crystal, symmetry, case, method, remark, result
molybdenum (Mo), Im-3m, "freestanding 0.47-nm-diameter nanowire oriented along the [111] direction, 3 atoms/cell, competing magnetic order, max. local moment 0.41 μB, net 1.22 μB/cell", r²SCAN, "the relaxation wasn't fully converged; magnetic here, unlike the bulk, perhaps spuriously; its moments are unsure; functionals differ widely on its moments", total energy per 3-atom cell referenced to the spin configuration whose moments reach 0.57 μB and add up to 0.87 μB 0.001 eV
niobium disilicide (NbSi2), P6_222, "freestanding 0.22-nm-thick (0001)-oriented thin film, 1 atomic layer, in a competing nonmagnetic state", PBEsol on rescaled r2SCAN geometries, -, total energy per 3-atom cell referenced to the spin configuration whose moments reach 1.14 μB and add up to 1.14 μB 0.094 eV